{"compound": "Pd4AlGe", "space_group": "Pmc21", "method": "r2SCAN meta-GGA", "imaginary part of the dielectric constant due to interband transitions at 3 eV": 11, "imaginary part of the dielectric constant due to interband transitions at 5 eV": 6.5}